{"formula": "MgZnSe₂", "sg": "P4̄m2", "case": "vanadium incorporated on the Mg sublattice, ordered phase of the alloy", "xc": "r2SCAN+rVV10", "distance from the V atom to its nearest neighbour, Se (charge +2) [Å]": 2.39, "displacement of the V atom from the lattice site (charge +2) [Å]": 0.01, "distance from the V atom to its nearest neighbour, Se (charge +1) [Å]": 2.47, "displacement of the V atom from the lattice site (charge +1) [Å]": 0.00, "distance from the V atom to its nearest neighbour, Se (charge 0) [Å]": 2.55, "displacement of the V atom from the lattice site (charge 0) [Å]": 0.14}